compound; case; method; remark; Hf 4f7/2 BE (vs. E_vac of the adsorbate-free surface, one-point calibration to experiment) [eV]
hydroxylated m-HfO2(-111) with 2.3 terminal OH, 2.3 bridging OH and 2.3 H2O per nm²; "surface Hf atom (bonded to 6 O, and to O of the adsorbate; 2.0 Å below the adsorbate-free surface's top heavy atom) beside intact adsorbed iPrOH, surface coverage 0.76 nm⁻²"; HSE06 ΔSCF on r²SCAN+rVV10 geometries; "its lab check passed, but had no case like this; its calibration, in a metal, may not carry over; less sure for a transition metal in a compound"; 21.14